Calculated properties

Crystal  System  Functional  Remark  Segregation energy from a substitutional site in bulk NiSi (negative if bound) (most stable site) [eV]
Cl on the Ni site at the (110) twin boundary in MnP-type NiSi  1 solute atom per 0.68 nm²  RPBE  not checked against measurements; the solute relaxes over 1 Å off that site  -1.16